DFT results

Crystal & System & Theory & Distance from the arsenic centre to a ligand hydrogen atom [angstrom] & Bond angle ∠(H–As–H) [°] \\
\hline
gaseous AsH2⁻ & singlet, anion of: arsenic dihydride & ωB97X-D3(BJ) & 1.534 & 92 \\